Calculated properties

## cubic ZrSiO₄ in F4̄3m
r²SCAN results
formation energy from the elements: -3.2 eV per atom
expt.: ZrSiO4 (phase not stated): formation enthalpy -2033 kJ/mol (298 K)

## beta-Cu2P2O7 in C2/m
MACE-MPA-0 (machine-learned potential) results
formation energy from the elements: -1.7 eV per atom

## tetragonal Pb₂MnHgO₄ in P4/mmm
GGA-PBE results
formation energy from the elements: -1.1 eV per atom

## rhombohedral SrSc₂SnO₆ in R32
r²SCAN results
formation energy from the elements: -2.9 eV per atom